Calculated properties

With r2SCAN with HSE06's shift, we obtain for amorphous Zn54Ga46 oxide (remark: a learned potential made the glass) an index of refraction (n) for 633 nm light of 1.945.
Calculations on a-Ge40Te22Se38 (at.%) with r2SCAN with HSE06's shift (remark: a learned potential made the glass; this method failed a lab check: Tauc gap, between like materials) yield a calculated Tauc gap energy ET of 0.707 eV.
Calculations on a-Hf0.82Al0.18O1.54N0.25 with DFT-r2SCAN (remark: a learned potential made the glass) yield a static dielectric constant ε0 of 19.0.
Calculations on a-Ge28As6Se66 (at.%) with DFT-HSE06 (remark: a learned potential made the glass) yield a calculated gap without tail states of 2.21 eV.
Calculations on a-HfO2–Ta2O5 (90.7 mol% HfO2, 9.3 mol% Ta2O5) with DFT-r2SCAN (remark: a learned potential made the glass) yield a static dielectric constant ε0 of 18.4.
Calculations on a-Al2O3–TiO2–HfO2 (27.4 mol% Al2O3, 45.9 mol% TiO2, 26.8 mol% HfO2) with r2SCAN with HSE06's shift (remark: a learned potential made the glass) yield a calculated Tauc gap energy ET of 4.28 eV and an index of refraction (n) for 633 nm light of 2.079.
Calculations on a-Si0.69Ta0.31O1.73N0.28 with DFT-r2SCAN (remark: a learned potential made the glass) yield a calculated E_gap (incl. tail states) of 2.91 eV.
With r2SCAN+rVV10, we obtain for a-C29H20N11Si40 (2.133 g/cc) (remark: a learned potential made the glass) a Young's modulus of 129 GPa, a mean bond length of 1.888 Å, a formation energy of -0.0801 eV atom⁻¹ and a pressure of -6.6 GPa.
Calculations on amorphous Si oxide with DFT-r2SCAN (remark: a learned potential made the glass) yield a static dielectric constant ε0 of 3.71.
Calculations on a-Al2O3–La2O3–HfO2 (32 mol% Al2O3, 24.2 mol% La2O3, 43.8 mol% HfO2) with r2SCAN with HSE06's shift (remark: a learned potential made the glass) yield a calculated Tauc gap energy ET of 5.79 eV and an index of refraction (n) for 633 nm light of 1.928.
Calculations on a-Al0.64Si0.24Ca0.12O1.19N0.24 with r2SCAN+rVV10 (remark: a learned potential made the glass) yield a density ρ of 2.962 g/cm3, a Young's modulus of 135 GPa, an average cation CN of 4.53, a mean bond length of 1.891 Å and a formation energy of -2.82 eV atom⁻¹.
Calculations on amorphous Co40Ni30B17P13 with DFT-r2SCAN (remark: a learned potential made the glass) yield a density ρ of 7.887 g/cm3, a mean coordination number ⟨r⟩ of 11.6, a mean bond length of 2.386 Å and a formation energy of -0.149 eV atom⁻¹.
With DFT-r2SCAN, we obtain for a-TiO2–HfO2–La2O3 (44.4 mol% TiO2, 38.6 mol% HfO2, 17 mol% La2O3) (remark: a learned potential made the glass) a static dielectric constant ε0 of 23.9.
Calculations on a-B0.53Mg0.47O0.78N0.32 with r2SCAN+rVV10 (remark: a learned potential made the glass) yield a mean bond length of 1.790 Å and a formation energy of -2.20 eV atom⁻¹.
Calculations on amorphous In37Ge26Sn20Zn17 oxide with r2SCAN+rVV10 (remark: a learned potential made the glass) yield a density ρ of 5.930 g/cm3, a Young's modulus of 98.1 GPa, an average cation CN of 5.15, a mean bond length of 2.031 Å and a formation energy of -1.75 eV atom⁻¹.
With r2SCAN with HSE06's shift, we obtain for a-SiO2–SrO–B2O3 (69.5 mol% SiO2, 25.3 mol% SrO, 5.3 mol% B2O3) (remark: a learned potential made the glass) a calculated Tauc gap energy ET of 6.59 eV and an index of refraction (n) for 633 nm light of 1.558.
With a learned potential, we obtain for a-Ge14As25Te12.8Se48.2 (at.%) a density ρ of 4.343 g/cm3, a total atomic number density of 31.40 atoms/nm³ and an average coordination of 2.55.
With DFT-r2SCAN, we obtain for amorphous Fe79B12Nb9 (remark: a learned potential made the glass) a density ρ of 7.615 g/cm3, a mean coordination number ⟨r⟩ of 12.3, a mean bond length of 2.558 Å and a formation energy of 0.0813 eV atom⁻¹.
With r2SCAN with HSE06's shift, we obtain for a-SiO2–SrO–Al2O3 (63 mol% SiO2, 26.5 mol% SrO, 10.5 mol% Al2O3) (remark: a learned potential made the glass) a calculated Tauc gap energy ET of 6.34 eV and an index of refraction (n) for 633 nm light of 1.564.
Calculations on a-Ge37As20Se43 (at.%) with r2SCAN+rVV10 (remark: a learned potential made the glass) yield a density ρ of 4.706 g/cm3, a Young's modulus of 29.2 GPa, a mean coordination number ⟨r⟩ of 2.92, a mean bond length of 2.447 Å and a formation energy of -0.0901 eV atom⁻¹.
Calculations on amorphous La62Hf38 oxide with r2SCAN+rVV10 (remark: a learned potential made the glass) yield a density ρ of 7.289 g/cm3, a Young's modulus of 95.4 GPa, an average cation CN of 6.44, a mean bond length of 2.339 Å and a formation energy of -3.74 eV atom⁻¹.
Calculations on a-SiO2–CaO (81 mol% SiO2, 19 mol% CaO) with r2SCAN+rVV10 (remark: a learned potential made the glass) yield a density ρ of 2.440 g/cm3, a Young's modulus of 70.6 GPa, an average cation CN of 4.34, a mean bond length of 1.807 Å and a formation energy of -3.04 eV atom⁻¹.
With DFT-r2SCAN, we obtain for a-Ge30Si38Te32 (at.%) (remark: a learned potential made the glass) a static dielectric constant ε0 of 19.0.
Calculations on a-SnO2-In2O3-ZnO (molar ratio 74.7:9.9:15.4) with r2SCAN with HSE06's shift (remark: a learned potential made the glass) yield an index of refraction (n) for 633 nm light of 2.091.